{"compound": "Ca-doped wurtzite Zn0.67Mg0.33O with Ca on 8.33% of cation sites", "system": "stress-free, one Zn28Mg16Ca4O48 SQS, homogeneous ferroelectric reversal along the path through the layered-hexagonal nonpolar reference", "method": "r2SCAN+rVV10", "volume per cation site (at the transition state) [Å³]": 23.31, "c/a ratio (at the transition state)": 1.329, "calculated band gap (at the transition state) [eV]": 2.2}
{"compound": "AlCpI2 adsorbed on Al-terminated Ni2Al3(10-11)", "method": "rev-vdW-DF2", "remark": "an adsorbate's ring lies on the surface, and has nearly left its metal; some starts fell apart, so it may be short-lived", "shortest bond from adsorbate Al to surface Al [Å]": 2.51, "shortest bond from adsorbate C to surface Al [Å]": 2.13, "shortest bond from adsorbate I to surface Al [Å]": 2.85, "longest C-C bond length within the adsorbate [Å]": 1.57, "Al-C bond length within the adsorbate [Å]": 1.98, "Al-I bond length within the adsorbate [Å]": 2.71}
{"compound": "tetragonal (P42/nmc) Hf0.5Zr0.5O2 co-doped with 9.38 at.% Al and 9.38 at.% V (cation basis)", "system": "zero external stress, random alloy modelled by one Hf13Zr13Al3V3O64 SQS", "method": "r2SCAN+rVV10", "remark": "this method missed its lab check; the tetragonal cell is distorted, and is tetragonal only on average", "mean static permittivity (at fixed strain)": 27.8, "lowest principal static permittivity (at fixed strain)": 18.4, "middle principal static permittivity (at fixed strain)": 27.9, "highest principal static permittivity (at fixed strain)": 37.2}
{"compound": "4H-carborundum", "system": "Sc-on-Si substitution neighboring the F interstitial, 4H polytype, charge -2, on the Si site with 4 C at 1.88 to 1.89 Å, atom: C with 3 Si at 1.77 to 1.87 Å, 1 Sc at 2.15 Å and 1 F at 2.25 Å, 2.1 Å from the defect", "method": "r2SCAN ΔSCF", "remark": "such values missed their lab check", "core-level C 1s binding-energy shift (relative to the same site in the perfect crystal) [eV]": -2.18, "core-level C 1s binding-energy shift (relative to the mean over C's sites in the perfect crystal) [eV]": -2.21, "initial-state part of the C 1s shift (relative to the same site in the perfect crystal) [eV]": -2.09, "final-state (screening) part of the C 1s shift (relative to the same site in the perfect crystal) [eV]": -0.09}
{"compound": "a free-standing (001) film of 6 cation layers cut from antipolar orthorhombic (Pbca) ZrO2", "system": "indexed on a 10.1 × 5.3 × 5.1 Å cell, bare, doped with 1 Ge for Zr per 53 Å² cell, dopants in the second cation layer", "method": "r2SCAN+rVV10", "remark": "this method missed its lab check", "segregation energy from the film's middle (negative if favorable) [eV per Ge]": -0.664}
{"compound": "bixbyite diindium trioxide", "system": "Mg-on-In substitution neighboring the F interstitial, charge -1, spin 1/2, on the In site with 6 O at a mean 2.18 Å, about C1 symmetry, nucleus: O with 3 In at 2.12 to 2.18 Å and 1 Mg at 2.19 Å, 2.61 Å from the atom with the most spin", "method": "DFT-HSE06", "remark": "a lower, rearranged state exists", "isotropic ¹⁷O hyperfine coupling a [MHz]": -18.0, "axial ¹⁷O hyperfine coupling b (A∥ = a + 2b) [MHz]": -11.5, "quadrupole coupling eQVzz/h of ¹⁷O [MHz]": 1.75, "field-gradient asymmetry η": 0.71, "net spin on the atom (in its Voronoi cell) [electrons]": 0.065, "net s spin on the atom (in its PAW sphere) [electrons]": 0.003}
{"compound": "AlH2(CH3) adsorbed on RuAl(110) exposing both Al and Ru atoms", "method": "optB88-vdW//rev-vdW-DF2", "remark": "the same calculation in rev-vdW-DF2 missed its lab check on binding energies; a bond is so stretched that an adsorbate may be little more than its pieces", "harmonic free energy of adsorption at 10 Pa (200 °C) [eV]": -2.54, "harmonic free energy of adsorption at 10 Pa (300 °C) [eV]": -2.30, "harmonic free energy of adsorption at 10 Pa (400 °C) [eV]": -2.06}
{"compound": "a-GaZnO (Ga:Zn = 1:5)", "system": "O atom (neighbours Ga at 1.84 Å (which has 4 O), Zn at 1.98 Å (4 O), Zn at 2.00 Å (4 O)), pristine, quenched model 7, 1 eV broadening, energies calibrated against the measured ZnO peak", "method": "r2SCAN with half a core hole", "remark": "such values missed their lab check; a learned potential made the glass", "onset of the O K-edge absorption (where the cross-section reaches 0.25 Mb) [eV]": 531.88, "centroid of the O K-edge absorption (over 528 to 548 eV) [eV]": 538.86, "peak energy of the O K-edge absorption (1st of 2 peaks) [eV]": 538.3, "peak energy of the O K-edge absorption (2nd of 2 peaks) [eV]": 546.9}
{"compound": "wurtzite aluminium nitride", "space_group": "P6_3mc", "system": "Os-on-Al substitution, total spin moment of 1 μB in the 0 charge state and 2 μB in the -1 charge state", "method": "r2SCAN + one-dimensional multiphonon theory with HSE06 coupling", "remark": "such values missed their lab check badly, and real capture can be far faster", "direct multiphonon capture cross-section at 300 K (electron capture at charge 0) [cm²]": 1.9e-19}
{"compound": "amorphous In-Ga-Zn oxide (In:Ga:Zn = 1:4:1)", "system": "O atom (bonded to 3 Ga; 2.69 Å from the defect) at interstitial H (charge +1; as a hydroxyl; nearest metals Ga at 2.4 Å, In at 2.7 Å, Ga at 3.0 Å, Zn at 3.1 Å and Ga at 3.4 Å)", "method": "HSE06 on r2SCAN geometries", "remark": "such values missed their lab check; a learned potential made the glass; the sign means little, as η is near 1", "quadrupole coupling C_Q of ¹⁷O [MHz]": 6.07}
{"compound": "clean monoclinic HfO2(001) slab", "system": "surface O atom (bonded to 2 Hf, and to Al of the adsorbate; 0.1 Å below the adsorbate-free surface's top heavy atom) beside intact adsorbed AlMe2(OiPr), areal coverage of 0.95 per square nanometer", "method": "HSE06 ΔSCF on r2SCAN+rVV10 geometries", "remark": "its lab check passed, but had no case like this; the surface is metastable, as it has a lower form; at best metastable, as a reacted form is lower; a bond of the surface opens", "core-level O 1s binding energy (from the vacuum level of the adsorbate-free surface, calibrated to one measured line) [eV]": 536.08, "core-level O 1s binding-energy shift (relative to the substrate's own line) [eV]": 0.03}
{"compound": "bare rutile SnO2(110)", "system": "ordered monolayer of the phosphonic acid C6H7O3P (R-PO(OH)2 → RPO3H* + H*, R = phenyl, H* on a surface anion)", "method": "BEEF-vdW on rev-vdW-DF2 geometries", "remark": "not checked against measurements; sensitive to the slab's thickness; a small difference, which magnifies errors; at one density or more, a proton has passed between the heads, so the equation gives their average form; at one density or more, protons moved, so the layer isn't quite the equation's product", "reaction energy per added molecule (on going from 2.33 to 3.11 per nm², negative if favourable) [eV]": -1.9}